PBEsol gives V_Hg× (site 4 of 4) in Cd1 Hg4 Mg2 Te7 [R3m] (42-atom cell, from the pure elements) (remark: doubtful: it relaxed to a cell whose proportions differ from the given one's by over 8%) a formation energy of 1.88 eV.
PBEsol predicts that V_Lu× in LuAlO3 (lutetium orthoaluminate) [Imma] (40-atom cell, from the pure elements) has a formation energy of 12.49 eV.
PBEsol predicts that a neutral C vacancy (next to 2 Ti and 4 V) in TiVC [I-4m2] (30-atom cell, from the pure elements) has a formation energy of 2.56 eV.
SevenNet-0 (machine-learned potential) predicts that V_La× (site 1 of 2) in Ca1 La4 Te5 [I4/mmm] (50-atom cell, from the pure elements) has a formation energy of 0.92 eV.